Crystal & Symmetry & Case & Functional & Remark & Maximum displacement of a host atom from its unrelaxed position [Å] \\
\hline
Ir4Co intermetallic & C2/m, No. 12 & point defect C_i^{0}, 30 atoms per supercell & r2SCAN & - & 0.108 \\
tungsten germanide (W3Ge) & Pm-3n, No. 223 & point defect H_i^{0}, 32 atoms per supercell & r2SCAN & - & 0.090 \\
Ag2SnGeBr6 & R3 & neutral Ge vacancy, 40-atom cell & PBEsol & doubtful: a reported test of magnetic order or of stability may not show what is said of it & 2.275 \\
yttrium platinum arsenide (YPt5As) & P4/mmm, No. 123 & point defect V_Pt^{0} (10-fold site), 28 atoms per supercell & r2SCAN & - & 0.091 \\
Ti2FeIr intermetallic & Fm-3m, No. 225 & point defect O_i^{0}, 32 atoms per supercell & r2SCAN & - & 0.425 \\
Nb4Mn3Fe & Pmmm & neutral H interstitial, 32-atom cell & r2SCAN & - & 0.167 \\
rubidium rhodium fluoride (Rb3RhF6) & P-1, No. 2 & point defect Rb_i^{0}, 30 atoms per supercell & r2SCAN & - & 1.499 \\
VMoS2Se2 & P-6m2, No. 187 & point defect Mo_Se^{0}, 24 atoms per supercell & r²SCAN+rVV10 & doubtful & 0.190 \\
La2TiIr4Ge3 & P-4m2 & neutral Ir interstitial, 30-atom cell & r2SCAN & - & 1.199 \\
In3Ga3AlSb7 & Cm & neutral H interstitial, 42-atom cell & r2SCAN & - & 0.538 \\
Ba2Pt6SnGe & C2/m & neutral Ge interstitial, 30-atom cell & r2SCAN & doubtful: a reported test of magnetic order or of stability may not show what is said of it & 1.700 \\
iridium manganese oxide (IrMnO4) & I41md, No. 109 & point defect O_i^{0}, 24 atoms per supercell & r2SCAN & - & 0.520 \\
Cs2AuBi & Cmcm & neutral Cs interstitial, 32-atom cell & r2SCAN & - & 1.034 \\
RhZn7 intermetallic & Fm-3m, No. 225 & point defect C_i^{0}, 32 atoms per supercell & r2SCAN & - & 0.201 \\
TiPt6In intermetallic & P4/mmm, No. 123 & point defect N_i^{0}, 32 atoms per supercell & r2SCAN & - & 0.187 \\
barium palladium phosphide (BaPdP) & P-6m2, No. 187 & point defect Ba_i^{0}, 24 atoms per supercell & r2SCAN & - & 2.457 \\